Calculated properties

Q: What does MACE-MPA-0 (machine-learned potential) give for RbGeH2 in C2?
A: The formation energy from the elements is -0.2 eV atom⁻¹.

Q: What does HSE06 hybrid DFT give for AlGe2PdSr in I-4m2?
A: The formation energy from the elements is -0.7 eV atom⁻¹.

Task: estimate the DFT (PBEsol) result for BaBr2H in P2/m.
Answer: formation energy from the elements -1.8 eV atom⁻¹

Q: What does SevenNet-0 (machine-learned potential) give for IrNb2Pd in P4/mmm?
A: The formation energy from the elements is -0.3 eV atom⁻¹.

Task: estimate the r2SCAN meta-GGA result for C3GePb in R-3m (remark: doubtful: it includes the strain energy of another functional's geometry).
Answer: formation energy from the elements 1.2 eV atom⁻¹

Q: What does MS1 give for Cd3Hg3S2Se2Te2 in Cm (remark: doubtful: it includes the strain energy of another functional's geometry)?
A: The formation energy from the elements is -0.4 eV atom⁻¹.

Q: What does r2SCAN+rVV10 give for CaGa2NiPt in I-4m2?
A: The formation energy from the elements is -0.7 eV atom⁻¹.

Task: estimate the MACE-MPA-0 (machine-learned potential) result for YCsO2 in P63/mmc.
Answer: formation energy from the elements -2.6 eV atom⁻¹